{"compound": "WFe₄Al intermetallic", "space_group": "F4̄3m, No. 216", "method": "r2SCAN meta-GGA", "NN Fe–Fe separation [angstrom]": 2.37, "first-neighbor distance r(Fe–Al) [angstrom]": 2.78, "first-neighbor distance r(W–Fe) [angstrom]": 2.79}
{"compound": "Rb4Ag2SbAs", "space_group": "Amm2", "method": "r2SCAN+rVV10", "first-neighbor distance r(Ag–As) [angstrom]": 2.54, "first-neighbor distance r(Ag–Sb) [angstrom]": 2.69, "NN Rb–Rb separation [angstrom]": 3.52, "first-neighbor distance r(Rb–As) [angstrom]": 3.60}
{"compound": "Nb2V", "space_group": "I4/mmm", "method": "r2SCAN meta-GGA", "first-neighbor distance r(Nb–V) [angstrom]": 2.77}
{"compound": "silver mercury chloride Ag₄HgCl₈", "space_group": "P1̄, No. 2", "method": "r2SCAN+rVV10", "first-neighbor distance r(Hg–Cl) [angstrom]": 2.41, "first-neighbor distance r(Ag–Cl) [angstrom]": 2.46}
{"compound": "La₂Pt₃ intermetallic", "space_group": "Fdd2, No. 43", "method": "r2SCAN meta-GGA", "NN Pt–Pt separation [angstrom]": 2.76, "first-neighbor distance r(La–Pt) [angstrom]": 2.95}
{"compound": "lanthanum yttrium scandium selenide La₄Y₃ScSe₈", "space_group": "R3̄m, No. 166", "method": "r2SCAN+rVV10", "first-neighbor distance r(Sc–Se) [angstrom]": 2.79, "first-neighbor distance r(Y–Se) [angstrom]": 2.86, "first-neighbor distance r(La–Se) [angstrom]": 3.02}
{"compound": "europium copper fluoride EuCuF₆", "space_group": "R3̄, No. 148", "method": "r2SCAN meta-GGA", "first-neighbor distance r(Cu–F) [angstrom]": 1.88, "first-neighbor distance r(Eu–F) [angstrom]": 2.24}
{"compound": "cesium lithium uranium telluride Cs₃LiU₂Te₆", "space_group": "C2/m, No. 12", "method": "r2SCAN+rVV10", "first-neighbor distance r(U–Te) [angstrom]": 3.07, "first-neighbor distance r(Li–Te) [angstrom]": 3.14, "first-neighbor distance r(Cs–Te) [angstrom]": 3.76}
{"compound": "YSc5In2", "space_group": "Pbam", "method": "r2SCAN meta-GGA", "first-neighbor distance r(Sc–In) [angstrom]": 3.18, "NN Sc–Sc separation [angstrom]": 3.18, "first-neighbor distance r(Y–Sc) [angstrom]": 3.25}
{"compound": "Mg2Rh3Sn", "space_group": "P-3m1", "method": "r2SCAN meta-GGA", "first-neighbor distance r(Mg–Rh) [angstrom]": 2.67, "first-neighbor distance r(Rh–Sn) [angstrom]": 2.69}
{"compound": "Hf₂Fe₃Ga₄ intermetallic", "space_group": "Fmmm, No. 69", "method": "r2SCAN meta-GGA", "NN Fe–Fe separation [angstrom]": 2.50, "NN Ga–Ga separation [angstrom]": 2.50, "first-neighbor distance r(Hf–Ga) [angstrom]": 2.93}
{"compound": "GeSiON2", "space_group": "Cm", "method": "r2SCAN meta-GGA", "first-neighbor distance r(Si–O) [angstrom]": 1.63, "first-neighbor distance r(Si–N) [angstrom]": 1.71, "first-neighbor distance r(Ge–O) [angstrom]": 1.75}
{"compound": "cesium rubidium palladium fluoride CsRb₂PdF₅", "space_group": "P4/mbm, No. 127", "method": "r2SCAN meta-GGA", "first-neighbor distance r(Pd–F) [angstrom]": 1.96, "first-neighbor distance r(Rb–F) [angstrom]": 2.76, "first-neighbor distance r(Cs–F) [angstrom]": 3.20}
{"compound": "lanthanum bismuth antimonide La₁₀Bi₃Sb₃", "space_group": "P6̄2m, No. 189", "method": "r2SCAN+rVV10", "NN La–La separation [angstrom]": 3.25, "first-neighbor distance r(La–Sb) [angstrom]": 3.25, "first-neighbor distance r(La–Bi) [angstrom]": 3.26}
{"compound": "K5H3Br2", "space_group": "C2/m", "method": "r2SCAN+rVV10", "first-neighbor distance r(K–H) [angstrom]": 2.65, "first-neighbor distance r(K–Br) [angstrom]": 3.26}
{"compound": "Ti3V3Au2", "space_group": "R32", "method": "r2SCAN meta-GGA", "first-neighbor distance r(Ti–V) [angstrom]": 2.50, "first-neighbor distance r(Ti–Au) [angstrom]": 2.77}
{"compound": "Sr2HgNpO6", "space_group": "C2/m", "method": "r2SCAN meta-GGA", "first-neighbor distance r(Np–O) [angstrom]": 2.01, "first-neighbor distance r(Hg–O) [angstrom]": 2.28, "first-neighbor distance r(Sr–O) [angstrom]": 2.48}
{"compound": "barium silver phosphide BaAgP", "space_group": "I4₁md, No. 109", "method": "r2SCAN+rVV10", "first-neighbor distance r(Ag–P) [angstrom]": 2.57, "first-neighbor distance r(Ba–Ag) [angstrom]": 3.39}
{"compound": "Ga₂ZrBr₄Cl₂", "space_group": "C2/m, No. 12", "method": "r2SCAN+rVV10", "first-neighbor distance r(Zr–Cl) [angstrom]": 2.45, "first-neighbor distance r(Zr–Br) [angstrom]": 2.64, "first-neighbor distance r(Ga–Br) [angstrom]": 2.92}
{"compound": "tetragonal TaRu", "method": "r2SCAN meta-GGA", "first-neighbor distance r(Ta–Ru) [angstrom]": 2.74}
{"compound": "CaScAgAu intermetallic", "space_group": "P4mm, No. 99", "method": "r2SCAN meta-GGA", "first-neighbor distance r(Sc–Au) [angstrom]": 2.85, "first-neighbor distance r(Sc–Ag) [angstrom]": 2.95, "first-neighbor distance r(Ca–Au) [angstrom]": 3.21}
{"compound": "Ni₄ZnAl₃ intermetallic", "space_group": "P4/mmm, No. 123", "method": "r2SCAN meta-GGA", "first-neighbor distance r(Ni–Al) [angstrom]": 2.45, "first-neighbor distance r(Ni–Zn) [angstrom]": 2.49}
{"compound": "NiSb₃(PO₄)₆", "space_group": "R3, No. 146", "method": "r2SCAN+U", "first-neighbor distance r(P–O) [angstrom]": 1.49, "first-neighbor distance r(Ni–O) [angstrom]": 1.95, "first-neighbor distance r(Sb–O) [angstrom]": 1.95}
{"compound": "nickel gallium silicide NiGaSi", "space_group": "F4̄3m, No. 216", "method": "r2SCAN meta-GGA", "first-neighbor distance r(Ni–Ga) [angstrom]": 2.38, "first-neighbor distance r(Ni–Si) [angstrom]": 2.38}
{"compound": "titanium copper nitride Ti₄Cu₂N", "space_group": "Fd3̄m, No. 227", "method": "r2SCAN meta-GGA", "first-neighbor distance r(Ti–N) [angstrom]": 2.11, "first-neighbor distance r(Ti–Cu) [angstrom]": 2.47}
{"compound": "CaSnCl4", "space_group": "C2/m", "method": "r2SCAN+rVV10", "first-neighbor distance r(Ca–Cl) [angstrom]": 2.73, "first-neighbor distance r(Sn–Cl) [angstrom]": 2.84}
{"compound": "cesium palladium antimonide Cs₆PdSb₂", "space_group": "R3̄m, No. 166", "method": "r2SCAN+rVV10", "first-neighbor distance r(Pd–Sb) [angstrom]": 2.69, "first-neighbor distance r(Cs–Sb) [angstrom]": 3.70, "first-neighbor distance r(Cs–Pd) [angstrom]": 3.79}
{"compound": "Sc₂MgAl₅ intermetallic", "space_group": "Amm2, No. 38", "method": "r2SCAN meta-GGA", "NN Al–Al separation [angstrom]": 2.81, "first-neighbor distance r(Mg–Al) [angstrom]": 2.85, "first-neighbor distance r(Sc–Al) [angstrom]": 2.90}
{"compound": "LaAg3Ga", "space_group": "Cm", "method": "r2SCAN meta-GGA", "first-neighbor distance r(Ag–Ga) [angstrom]": 2.53, "first-neighbor distance r(La–Ag) [angstrom]": 3.20}
{"compound": "erbium osmium germanide Er₄Os₇Ge₆", "space_group": "Im3̄m, No. 229", "method": "r2SCAN meta-GGA", "first-neighbor distance r(Os–Ge) [angstrom]": 2.58, "first-neighbor distance r(Er–Os) [angstrom]": 2.93}
{"compound": "palladium platinum gold oxide PdPt₂AuO₆", "space_group": "Cmmm, No. 65", "method": "r2SCAN meta-GGA", "first-neighbor distance r(Pd–O) [angstrom]": 1.99, "first-neighbor distance r(Pt–O) [angstrom]": 2.02, "first-neighbor distance r(Au–O) [angstrom]": 2.28}
{"compound": "Y2Sc4Ga3N3", "space_group": "C2/c", "method": "r2SCAN meta-GGA", "first-neighbor distance r(Sc–N) [angstrom]": 2.19, "first-neighbor distance r(Y–N) [angstrom]": 2.48, "NN Ga–Ga separation [angstrom]": 2.85}